DFT results

AgHg2GaS4 [I-42m] / r2SCAN (remark: signs depend on the cell's orientation) / piezoelectric polarisation per unit strain, e14 -0.73 C/m² / piezoelectric polarisation per unit strain, e36 -0.32 C/m²
AlTaO4 [I41md] / r2SCAN (remark: signs depend on the cell's orientation) / piezoelectric polarisation per unit strain, e15 -0.62 C/m² / piezoelectric polarisation per unit strain, e31 -0.06 C/m² / piezoelectric polarisation per unit strain, e33 -1.05 C/m²
NiMnV4O12 [C2] / r²SCAN+U and HSE06 (remark: signs depend on the cell's orientation) / piezoelectric polarisation per unit strain, e14 -0.03 C/m² / piezoelectric polarisation per unit strain, e16 0.01 C/m² / piezoelectric polarisation per unit strain, e21 0.00 C/m² / piezoelectric polarisation per unit strain, e22 0.05 C/m² / piezoelectric polarisation per unit strain, e23 0.02 C/m² / piezoelectric polarisation per unit strain, e25 -0.08 C/m²
BeSnAsP [I212121] / r2SCAN (remark: signs depend on the cell's orientation) / piezoelectric polarisation per unit strain, e14 0.07 C/m² / piezoelectric polarisation per unit strain, e25 0.06 C/m² / piezoelectric polarisation per unit strain, e36 0.05 C/m²